1. clean (110) surface of molybdenum, reaction MoF6 → MoF5* + F* at a full inhibitor layer of butanethiol (bound by BuSH → C4H9S* + ½ H2; 5.9 per nm²), 1.54 nm² of surface per supercell: rev-vdW-DF2//r2SCAN+rVV10 (remark: not checked against measurements; the inhibitors move aside, over an unknown barrier; the top may be a constrained point on the way into the layer) ΔE‡ relative to the separated reactants 0.46 eV, shift of the transition-state energy by the inhibitor, inhibited less uninhibited surface, each at its best site 3.00 eV
2. TiN(111) with θ(O) = 1 at the next N sites and θ(H) = 1/3 on top of the O, reaction Ru(cymene)(chd) → C16H21Ru* + H* (by C-H scission; Ru(cymene)(chd) = (1,3-cyclohexadiene)(p-cymene)ruthenium), 0.93 nm² of surface per supercell: r2SCAN+rVV10 (remark: this method missed its lab check on barriers; crowded by its periodic images) ΔE‡ (from the adsorbed state) 3.15 eV, ΔE‡ relative to the separated reactants 1.79 eV
3. AlN(0001), with NH2 on three in four of the top Al atoms and NH3 on the rest, carrying the product of N-H* + RuCp2 → N-Ru(C5H5)* + CpH, reaction Ru(C5H5)* + H2 → RuH* + CpH, 1.00 nm² of surface per supercell: r2SCAN+rVV10 (remark: not checked against measurements; a structure isn't fully relaxed; an approximate top, which may be no true saddle; the polar slab has an unscreened field; the reference surface relaxed to a lower form; the saddle covers only part of the step) ΔE‡ (from the adsorbed state) 1.65 eV, ΔE‡ relative to the separated reactants 1.58 eV
4. clean (110) surface of tungsten, reaction C5H7N2* + H2 → IMe + H* at a full inhibitor layer of 1,3-dimethylimidazol-2-ylidene (bound by IMe → C5H7N2* + ½ H2; 3.4 per nm²), 1.48 nm² of surface per supercell: RPBE//r2SCAN+rVV10 (remark: r2SCAN+rVV10 missed its lab check on layers' densities and losses; the saddle may be that of another motion) ΔE‡ (from the adsorbed state) 0.69 eV, ΔE‡ relative to the separated reactants 0.71 eV, largest local barrier along the path, from an on-path minimum 1.04 eV
5. clean (0001) surface of ruthenium, reaction Ru(acac)3 → C15H20O6Ru* + H* (by C-H scission; Ru(acac)3 = tris(acetylacetonato)ruthenium) at a full inhibitor layer of aniline (bound by aniline → C6H6N* + ½ H2; 1.9 per nm²), 1.57 nm² supercell, gas pressure 10 Pa: transition-state theory on rev-vdW-DF2//r2SCAN+rVV10 (remark: not checked against measurements; from a constrained structure, not a true saddle; the top may be a constrained point on the way into the layer; with estimated vibrations) Arrhenius activation energy for reaction from the adsorbed state (250 °C) 0.45 eV, log10[k(250 °C)/s⁻¹] for the adsorbed precursor state reacting 7.7, log10 of the reverse rate constant in s⁻¹ at 250 °C 5.5, base-10 logarithm of the reactive sticking coefficient, 250 °C -4.5
6. surface-hydroxylated (-111)-oriented monoclinic HfO2 carrying 2.3 terminally bound and 2.3 bridged OH per nm², tetrakis(ethylmethylamido)hafnium adsorbed, 1.31 nm² of surface per supercell: rev-vdW-DF2//r2SCAN+rVV10 (remark: not checked against measurements) E_ads of the molecule (negative = bound) -1.77 eV
7. bare CoSi2(111) slab with a Si-Co-Si top trilayer, reaction Hf(NMe2)4 → Hf(NMe2)3* + NMe2* (Hf(NMe2)4 = tetrakis(dimethylamido)hafnium) at a full inhibitor layer of aniline (bound by aniline → C6H6N* + H*; 3.6 per nm²), less one molecule per cell,, 1.10 nm² of surface per supercell: r2SCAN+rVV10 (remark: not checked against measurements; from a constrained structure, not a true saddle) ΔE‡ relative to the separated reactants 1.46 eV, ΔE‡ (from the adsorbed state) 2.42 eV, shift of the transition-state energy by the inhibitor, inhibited less uninhibited surface, each at its best site 4.77 eV
8. a-SiO2 with a surface OH coverage of 4.1 per nm², reaction O-H* + Ru(EtCp)2 → O-Ru(EtCp)* + EtCpH (Ru(EtCp)2 = bis(ethylcyclopentadienyl)ruthenium) at a full inhibitor layer of tris(dimethylamino)(methyl)silane (bound by SiMe(NMe2)3 + H* → SiC5H15N2* + C2H7N; 1.4 per nm²), 1.45 nm² supercell, gas pressure 10 Pa: transition-state theory on r2SCAN+rVV10 (remark: not checked against measurements; one patch of a glass that a learned potential made; the slab has a lower form; with estimated vibrations) log10 of the net rate per site in s⁻¹ at 150 °C, for this reaction in the absence of competing ones -22.9, log10 of the net rate per site in s⁻¹ at 250 °C, for this reaction in the absence of competing ones -19.0, log10 of the net rate per site in s⁻¹ at 350 °C, for this reaction in the absence of competing ones -16.5
9. clean (111) surface of copper, reaction Ru(PhEt)(Et-chd) → Ru(PhEt)* + Et-chd* (Ru(PhEt)(Et-chd) = (1-ethyl-1,4-cyclohexadiene)(ethylbenzene)ruthenium), 1.48 nm² of surface per supercell: r2SCAN+rVV10 (remark: this method missed its lab check on barriers; a higher saddle may lie on the way; its electronic state is in doubt; the path was followed in a higher electronic state; the saddle covers only part of the step; the saddle may be that of another motion) ΔE‡ (from the adsorbed state) 1.01 eV, ΔE‡ relative to the separated reactants -0.28 eV
10. Ge(100) (2×1) reconstructed surface with every dimer atom capped by one H, reaction Ge-H* + SiHCl3 → Ge-SiHCl2* + HCl, 1.28 nm² of surface per supercell: ωB97M-V//r2SCAN+rVV10 (remark: r2SCAN+rVV10 missed its lab check on barriers) ΔE‡ (from the adsorbed state) 1.99 eV, ΔE‡ relative to the separated reactants 1.56 eV
11. Si0.5Ge0.5(100), with OH on each dimer's Si and H on its Ge, on alternate sides of the row, RuO4 adsorbed, 1.22 nm² cell: rev-vdW-DF2//r2SCAN+rVV10 (remark: not checked against measurements; a lower, reacted state exists; an electron probably moves on adsorption; one random arrangement of the alloy) E_ads of the molecule (negative = bound) -0.75 eV
12. disordered RuO2 layer on Ru(0001), with 3.8 OH per nm² (a model of ruthenium's native oxide), reaction C4H9S* + H2 → BuSH + H* at a full inhibitor layer of butanethiol (bound by BuSH + OH* → C4H9S* + H2O; 3.8 per nm²), 1.57 nm² cell: rev-vdW-DF2//r2SCAN+rVV10 (remark: r2SCAN+rVV10 missed its lab check on layers' densities and losses; its electronic state is in doubt; one patch of a glass that a learned potential made; other bonds change too) reaction energy from the separated reactants to the separated products 1.67 eV